First-principles data

Q: What does r²SCAN give for In2Mg9Ba (I41/amd, tetragonal)?
A: The electrons per atom (filled shells, Ba 5p) is 6.0, the band centre from the Fermi level (filled shells, Ba 5p) is -14.24 eV, the electrons per atom (filled shells, In 5s) is 1.7, the band centre from the Fermi level (filled shells, In 5s) is -6.01 eV, the electrons per atom (filled shells, In 5p) is 3.9 and the band centre from the Fermi level (filled shells, In 5p) is -2.52 eV.